Simulation summary

Compound  Symmetry  Method  Result
CrVS3  P2_1/m  DFT (r2SCAN)  electrons per atom (filled shells, Cr 3d) 4.7; band centre from the valence band top (filled shells, Cr 3d) -2.86 eV; electrons per atom (filled shells, V 3d) 3.7; band centre from the valence band top (filled shells, V 3d) -2.17 eV; electrons per atom (filled shells, S 3p) 4.6; band centre from the valence band top (filled shells, S 3p) -3.67 eV
BaSc2Te4  Cmcm  r2SCAN+rVV10 shifted to the HSE06 gap  refractive index at 589 nm (along a) 3.82; refractive index at 589 nm (along b) 3.67; refractive index at 589 nm (along c) 3.98
Ba3Pd3Au  C2/m  DFT (r2SCAN)  nearest neighbours (Pd–Pd) 2.64 Å; nearest neighbours (Pd–Au) 2.70 Å; nearest neighbours (Ba–Pd) 3.28 Å; nearest neighbours (Ba–Au) 3.33 Å
PdAuSn4  P4/mmm  DFT (r2SCAN)  states at the Fermi level per eV per atom of its element (Pd 4d) 0.22; states at the Fermi level per eV per atom of its element (Au 5d) 0.11; states at the Fermi level per eV per atom of its element (Sn 5s) 0.12; states at the Fermi level per eV per atom of its element (Sn 5p) 0.35
C4H6Mn2O6  P2_1/c  r2SCAN+U+rVV10  electron mass (along a) 1.1 m_e; electron mass (normal to the ab plane) 2.0 m_e; electron mass (along b) 3.0 m_e
C5H5N3O  P2_1/c  r2SCAN+rVV10  energy above hull 195 meV/atom; cohesive energy 4.99 eV/atom; density 1.61 g/cm³
Cs3Ge2Br7  I4/mmm  hybrid DFT (HSE06)  computed band gap 1.44 eV
Ca2YTcO6  P2_1/c  DFT (r2SCAN)  mean spins with what they induce (Tc) 2 μB